{"compound": "rock salt yttrium nitride", "system": "Cd-on-Y substitution (CdY), 1 of 16 replaced", "method": "GGA-PBEsol", "remark": "doubtful: the moment doesn't fit the electron count, so bands are partly filled on this k-mesh", "total spin moment ms of the cell [μB]": 0.778, "maximum atom-resolved spin moment [μB]": 0.067}
{"compound": "NaLaSe2", "space_group": "R-3m", "system": "neutral La vacancy, 52-atom cell", "method": "TM", "total spin moment ms of the cell [μB]": 3, "maximum atom-resolved spin moment [μB]": 0.242}